First-principles data

- CuMg2GaSe4 (I-42m), free carriers (electrons): r2SCAN with spin–orbit coupling 300 K Seebeck coefficient when doped to 1e+18 carriers per cubic centimeter -269 uV/K, 300 K Seebeck coefficient when doped to 1e+19 carriers per cubic centimeter -104 uV/K, 300 K Seebeck coefficient when doped to 1e+20 carriers per cubic centimeter -31 uV/K
- UO2F2 (uranyl fluoride) (R-3m), free carriers (electrons): HSE06 with spin–orbit coupling (remark: The electrons are so heavy that they may hop rather than move in bands, which the calculation assumes) 300 K Seebeck coefficient when doped to 1e+18 carriers per cubic centimeter -853 uV/K, 300 K Seebeck coefficient when doped to 1e+19 carriers per cubic centimeter -654 uV/K, 300 K Seebeck coefficient when doped to 1e+20 carriers per cubic centimeter -456 uV/K, 300 K Seebeck coefficient when doped to 1e+21 carriers per cubic centimeter -256 uV/K
- Pd3Bi2S2 (C2/m), mobile holes (h⁺): r2SCAN with spin–orbit coupling (remark: The undoped crystal's own electrons and holes change the coefficient by 10 μV/K or more up to 10²¹ per cm³ at 300 K, up to 10²¹ at 600 K and up to 10²¹ at 900 K, and the second set's often at heavier doping and lower temperature too. Those values, of which some even have their sign reversed, hang on the overlap, and on giving electrons and holes the same relaxation time. r2SCAN can close a real gap. HSE06 gives these bands no gap) 300 K Seebeck coefficient when doped to 1e+18 carriers per cubic centimeter -6 uV/K, 300 K Seebeck coefficient when doped to 1e+19 carriers per cubic centimeter -6 uV/K, 300 K Seebeck coefficient when doped to 1e+20 carriers per cubic centimeter -7 uV/K, 300 K Seebeck coefficient when doped to 1e+21 carriers per cubic centimeter -11 uV/K
- MgZnS2 (Pmn2_1), mobile holes (h⁺): r2SCAN with spin–orbit coupling 300 K Seebeck coefficient when doped to 1e+18 carriers per cubic centimeter 582 uV/K, 300 K Seebeck coefficient when doped to 1e+19 carriers per cubic centimeter 386 uV/K, 300 K Seebeck coefficient when doped to 1e+20 carriers per cubic centimeter 207 uV/K, 300 K Seebeck coefficient when doped to 1e+21 carriers per cubic centimeter 84 uV/K